DFT results

H in an interstitial position in rutile (titanium dioxide) (charge 0, spin 1/2, about C1 symmetry, nucleus: Ti with 6 O at 1.90 to 2.01 Å, 3.56 Å from the atom with the most spin) was studied in hybrid DFT (HSE06) (remark: not checked against measurements), where its ⁴⁷Ti quadrupolar coupling constant equals -15.8 MHz and its asymmetry parameter η equals 0.46.
Within hybrid DFT (HSE06), a Cu substitutional on Ti in antiferrodistortive strontium titanate (charge -2, spin 1/2, about C1 symmetry, nucleus: Ti with 6 O at 1.80 to 2.06 Å, 3.86 Å from the atom with the most spin) (remark: not checked against measurements; some of the distortion may be the host's own) is found to have a ⁴⁷Ti quadrupolar coupling constant of -17.9 MHz and an asymmetry parameter η of 0.15.
A Ti substitutional on Hf in monoclinic hafnium oxide (charge -1, spin 1/2, about C1 symmetry, nucleus: Ti with 7 O at 2.03 to 2.32 Å, part of the defect and with the most spin) was studied in PBEsol on HSE06 geometries (remark: not checked against measurements), where its ⁴⁷Ti quadrupolar coupling constant equals 55.8 MHz.
Within DD-PBE0 on HSE06 geometries, Ti in an interstitial position in β-silicon nitride (charge +2, spin 1, about S6 symmetry, nucleus: Ti with 6 N at 2.39 Å, part of the defect and with the most spin) (remark: not checked against measurements) is found to have a ⁴⁷Ti quadrupolar coupling constant of 49.1 MHz.
Within PBEsol on HSE06 geometries, Ti on Hf's site in HfZrO4 (Pc) (polar orthorhombic phase, Hf and Zr in alternate (001) planes, charge +2, spin 1, about C1 symmetry, nucleus: Ti with 7 O at 1.90 to 2.21 Å, part of the defect, 2.21 Å from the atom with the most spin) (remark: not checked against measurements; a lower, rearranged state exists) is found to have a ⁴⁷Ti quadrupolar coupling constant of 29.2 MHz.
Within r²SCAN on HSE06 geometries, Ti on Zr's site in monoclinic ZrO2 (P21/c) (charge +1, spin 1/2, about C1 symmetry, nucleus: Ti with 7 O at 1.86 to 2.29 Å, part of the defect, 2.07 Å from the atom with the most spin) (remark: not checked against measurements; a lower, rearranged state exists) is found to have a ⁴⁷Ti quadrupolar coupling constant of 16.2 MHz.
A Ti substitutional on Si in sinoite (disilicon dinitride oxide) (charge -1, spin 1/2, about C1 symmetry, nucleus: Ti with 1 O at 1.84 Å and 3 N at 1.95 to 1.97 Å, part of the defect and with the most spin) was studied in PBEsol on HSE06 geometries (remark: not checked against measurements), where its ⁴⁷Ti quadrupolar coupling constant equals 31.7 MHz.